First-principles data

With r2SCAN, we obtain for Hf2V4Ga3N3 (space group C2/c) a plasma energy ħω_p of 1.70 eV, a square root of the mean-square Fermi velocity of 1.84 ×10⁵ m/s, a resistivity–mean free path product (ρλ) of 35.9 ×10⁻¹⁶ Ω m², a lowest free-carrier plasma energy of 1.02 eV, a maximum plasma energy ħω_p of 2.03 eV and a ρλ product along the best axis of 25.9 ×10⁻¹⁶ Ω m².